Calculated properties

With LAK on r²SCAN geometries, we obtain for an O atom (bonded to 1 In, 1 Ga and 1 Zn; 3.48 Å from the defect) at an O vacancy (charge +2; the missing O was bonded to 2 In and 1 Zn; nearest metals Zn at 2.8 Å, In at 2.9 Å, Zn at 3.2 Å, In at 3.3 Å and Ga at 3.6 Å) in low-density non-crystalline InGaZnO4 (mass density 5.53 g/cm³) (remark: such values missed their lab check; a learned potential made the glass) a ¹⁷O quadrupole coupling constant (C_Q) of 4.47 MHz.